LaSeCl (Pnma, orthorhombic) by r²SCAN+rVV10 => rms atomic displacement of lanthanum per Cartesian direction at 0 K 0.037 Å, rms atomic displacement of selenium per Cartesian direction at 0 K 0.043 Å, rms atomic displacement of chlorine per Cartesian direction at 0 K 0.052 Å